VFePt₂(100) (No. 59), 6.4 Å slab
functional: r2SCAN
remark: doubtful
net spin moment: 0.38 Bohr magnetons per atom

Fe₂PdAl₂B₂ (No. 65)
functional: HSE06
net spin moment: 0.57 Bohr magnetons per atom

gamma′-TiCo₃
functional: PBEsol+SOC
net spin moment: 0.66 Bohr magnetons per atom

Sr₃MnN₃(0001) (No. 176), 10.4 Å slab
functional: vdW-DF
net spin moment: 0.14 Bohr magnetons per atom

TiAg₂Al(110) (No. 123), 6.3 Å slab
functional: r2SCAN
net spin moment: 0.39 Bohr magnetons per atom

TaNb₃Fe₁₂ (No. 229)
functional: PBEsol
net spin moment: 0.70 Bohr magnetons per atom

Ca₂MnBiO₆(010) (No. 12), 8.3 Å slab
functional: r2SCAN+rVV10
remark: not the ground state
net spin moment: 0.27 Bohr magnetons per atom

NiVO₄ (No. 15)
functional: r2SCAN+rVV10
net spin moment: 0.17 Bohr magnetons per atom

Ir₄Rh₅Ni(110) (No. 123), 3.8 Å slab
functional: r2SCAN
net spin moment: 0.49 Bohr magnetons per atom

Fe₂Pd₄Ni₅ (No. 12)
functional: HSE06
remark: doubtful: the cells may be in different spin or electronic states, so their differences needn't come from the stated change
net spin moment: 1.13 Bohr magnetons per atom

CsUAuSe₃(110) (No. 63), 4.0 Å slab
functional: PBEsol
net spin moment: 0.33 Bohr magnetons per atom

HfTi₂VO₈, (001) thin film, approximately 10 Å thick, indexed in the ordered unit cell, with Se on the outermost O sites
functional: r2SCAN
net spin moment: 0.14 Bohr magnetons per atom

GeTiSe₃ (No. 148), 2D sheet, 2-layer
functional: HSE06
net spin moment: 0.00 Bohr magnetons per atom

V₂TaNbO₈(001) (No. 71), 10.0 Å slab
functional: PBEsol
net spin moment: 0.31 Bohr magnetons per atom

Sc₂CrMnCSi₂ (No. 8)
functional: PBEsol
net spin moment: 0.04 Bohr magnetons per atom

rocksalt americium phosphide(110), 10.0 Å slab
functional: PBEsol
net spin moment: 3.00 Bohr magnetons per atom

Sr₂IrNiO₆ (No. 87)
functional: LDA
net spin moment: 0.38 Bohr magnetons per atom

Hf₂Mn₃Ge (No. 194)
functional: r2SCAN
net spin moment: 1.20 Bohr magnetons per atom

TaCo₆Ga (No. 123)
functional: optPBE-vdW
net spin moment: 0.61 Bohr magnetons per atom

FeCo₂(001) (No. 12), 7.9 Å slab
functional: HISS
net spin moment: 2.33 Bohr magnetons per atom

Mn₂Ga₅, (100) thin film, ~9 Å thick, outermost Ga replaced by In
functional: r2SCAN
net spin moment: 0.87 Bohr magnetons per atom

CoFe (Pm-3m)
functional: PBEsol
net spin moment: 2.21 Bohr magnetons per atom
observed: saturation moment per atom 2.42 μB (ordered alloy)

Nb₂AlCo₅ (No. 21)
functional: PBEsol
net spin moment: 0.20 Bohr magnetons per atom

LiScTiRuO₆ (No. 4)
functional: HSE06
net spin moment: 0.20 Bohr magnetons per atom

Co₃In₂O₈(110) (No. 12), 14.8 Å slab
functional: r2SCAN+rVV10
net spin moment: 0.18 Bohr magnetons per atom

La3IrO7 (Cmcm)
functional: N12
net spin moment: 0.18 Bohr magnetons per atom

VPt8, (110) film, about 12 Å thick, with Ni for the outermost Pt
functional: r2SCAN
remark: doubtful
net spin moment: 0.24 Bohr magnetons per atom

PuOs2Si2 (I4/mmm), (100) surface, 6.1 Å film
functional: LDA
net spin moment: 1.05 Bohr magnetons per atom

Ir₂CoZn(110) (No. 99), 3.8 Å slab
functional: HSEsol
net spin moment: 0.96 Bohr magnetons per atom

MnNiV₂O₇ (No. 5)
functional: r2SCAN
remark: not the ground state
net spin moment: 0.64 Bohr magnetons per atom

Mg₃MnO₄(100) (No. 139), 4.3 Å slab
functional: HSE06
remark: not the ground state
net spin moment: 0.62 Bohr magnetons per atom

Mn₂ZrGe₂ (No. 139)
functional: HSE06
net spin moment: 1.38 Bohr magnetons per atom